Simulation summary

otherwise passivated Si(001)-(2×1):H surface, reaction SnH2* → Sn* + H2(g) (elimination from an adsorbed fragment; the group's H leaves with one of its own H atoms) bridging neighbouring atoms of two dimers in one row (Si and Si), computational cell spanning 2.36 nm^2 / RPBE//r²SCAN+rVV10 (remark: not checked against measurements; includes a rearrangement after desorption) / desorption energy E_des of the gaseous product -0.37 eV
OH-functionalized amorphous SiO2 at 4.1 OH/nm², etch step (*O)SiF3 + HCOOH(g) → *OH + SiF3(OCHO)(g) (HCOOH breaking the last Si-O back bond; once the site has reacted with 2 HF), initial coordination shell of the reacting Si: 3 F at 1.56, 1.57 and 1.57 Å plus 1 O at 1.60 Å, scissile bond 1.60 Å, supercell area 1.45 nm² / HSE06-D3(BJ)//r²SCAN+rVV10 with a ωB97M-V cluster correction (remark: not checked against measurements; a better way to the gas may need less; one patch of a glass that a learned potential made; one site of one small amorphous model; the surface is metastable, as it has a lower form) / desorption energy of the gas-phase product 0.41 eV
clean α-Al2O3(0001) surface, etch step *OH + *OH → *O + H2O(g) (H2O forming from OH and a neighbouring OH; once the site has reacted with 2 HCl), in-plane supercell area: 1.37 nm2 / HSE06-D3(BJ)//r²SCAN+rVV10 (remark: not checked against measurements) / desorption energy (E_des) of the gas-phase product 1.34 eV
a-HfO2 surface, no adsorbates, etch step *OH + *OH → *O + H2O(g) (H2O forming from OH and a neighbouring OH; once the site has reacted with 2 HCl), in-plane supercell area: 1.19 nm2 / rev-vdW-DF2//r²SCAN+rVV10 (remark: not checked against measurements; a better way to the gas may need less; one patch of a glass that a learned potential made) / desorption energy (E_des) of the gas-phase product 1.15 eV
(0001) surface of β-Si3N4 covered by 6.0 NH2 and 6.0 NH per nm², reaction N-H* + Ta(NMe2)5 → N-Ta(NMe2)4* + HNMe2 (first ligand exchange), 1.50 nm² simulation cell / r²SCAN+rVV10 (remark: not checked against measurements; includes a rearrangement after desorption) / E_des of the gaseous product -0.54 eV
Si0.75Ge0.25(001)-2×1 with Cl surface coverage, in-plane lattice constant fixed to that of Si (ε = −1.0%), reaction SiH4(g) + Cl* → H* + SiH3Cl(g) (exchange with a surface group; the two bonds swap partners) at a surface Si atom, 2.36 nm² simulation cell / ωB97M-V//r²SCAN+rVV10 with a CCSD(T) cluster correction (remark: not checked against measurements; includes a rearrangement after desorption; one random arrangement of the alloy) / E_des of the gaseous product 0.09 eV
Cl/Si(001)-(2×1), reaction P(SiH3)3(g) + Cl* → P(SiH3)2* + SiH3Cl(g) (exchange with a surface group; the two bonds swap partners) at a surface Ge atom next to Ge, 2.36 nm² simulation cell / HSE06-D3(BJ)//r²SCAN+rVV10 (remark: not checked against measurements; includes a rearrangement after desorption) / E_des of the gaseous product -0.24 eV
zinc-blende ZnS(110), with one H2S for each top Zn, a third of them split into SH and H, etch step *Zn + *SH + HBr(g) → *Zn-Br + H2S(g) (HBr turning SH into H2S), in-plane supercell area: 1.22 nm2 / r²SCAN+rVV10 (remark: not checked against measurements; includes a rearrangement after desorption; the product is barely a minimum; the reference surface relaxed to a lower form) / desorption energy (E_des) of the gas-phase product -0.44 eV
Cl-covered Ir(111) (1.0 Cl atoms per nm² on the terrace), etch step *IrCl2 + *Cl → IrCl3(g) (the Ir is an adatom, and takes Cl from the terrace), in-plane supercell area: 1.02 nm2 / rev-vdW-DF2//r²SCAN+rVV10 (remark: not checked against measurements; other bonds change too; the open-shell product is less sure) / desorption energy (E_des) of the gas-phase product 4.10 eV / E_des of the product from its lowest-energy adsorbed state found 4.40 eV